Simulation summary

Crystal & Space group & Case & Method & Remark & Highest Γ-point phonon frequency [cm^-1] & experiment \\
\hline
GeTe$_{2}$ (germanium ditelluride) & Fdd2, orthorhombic & -3% biaxial strain parallel to (001) & r2SCAN & without LO-TO splitting & 265 & - \\
ScGe2SbSeS4 & Cm & - & PBEsol & without LO-TO splitting & 289 & - \\
ZrHfS$_{4}$ & P2/m, monoclinic & -1% uniaxial strain parallel to [010] & SevenNet-0+D3(BJ) (machine-learned potential) & without LO-TO splitting & 339 & - \\
ZnRh$_{2}$Si$_{2}$ & P4/mbm, tetragonal & - & PBEsol & without LO-TO splitting & 442 & - \\
TiYF$_{6}$ & Fm$\bar{3}$m, cubic & - & r2SCAN & doubtful: the run may have ended in a false, metastable or unconverged electronic or spin state; without LO-TO splitting & 710 & - \\
AgBa$_{2}$Si & R3m, rhombohedral & - & PBEsol & without LO-TO splitting & 236 & - \\
Ga$_{4}$ZnP$_{4}$S & R3m, rhombohedral & +0.5% biaxial strain parallel to (11$\bar{2}$0) & PBEsol & without LO-TO splitting & 375 & - \\
CsOsF$_{6}$ (cesium hexafluoroosmate(V)) & R$\bar{3}$, rhombohedral & - & PET-OMat-S (machine-learned potential) & without LO-TO splitting & 628 & - \\
β-gallium(II) sulfide & - & +2.25% uniaxial strain parallel to [0001] & rev-vdW-DF2 & without LO-TO splitting & 354 & unstrained GaS (β, P63/mmc): highest zone-centre phonon = 360.7 cm⁻¹ (298 K, A1g mode, Raman) \\
CoB (cobalt monoboride) & Pnma, orthorhombic & applied [001]–[010] shear of +1.5% & HSE06 & without LO-TO splitting & 731 & - \\
Ta2NbRu & P4/mmm & -2.25% biaxial strain in the (100) plane, other dimensions held & HSE06 & without LO-TO splitting & 280 & - \\
CdLi$_{2}$SiSe$_{4}$ & I$\bar{4}$, tetragonal & -1.6% uniaxial strain parallel to [100] & r2SCAN & without LO-TO splitting & 412 & - \\
Al$_{2}$PbMn & I4/mmm, tetragonal & with the lattice vectors of MnGaAl$_{2}$ & HSE06 & doubtful; without LO-TO splitting & 318 & - \\
CdSnO3 & Cmcm & - & PBEsol & without LO-TO splitting & 645 & - \\
CdZn$_{2}$HgSSe$_{3}$ & Cm, monoclinic & +0.75% biaxial strain parallel to (001) & PET-OMat-S (machine-learned potential) & without LO-TO splitting & 251 & - \\
Al$_{2}$YSc$_{2}$N$_{5}$ & R3m, rhombohedral & +3% biaxial strain parallel to (0001) & SOGGA & without LO-TO splitting & 658 & - \\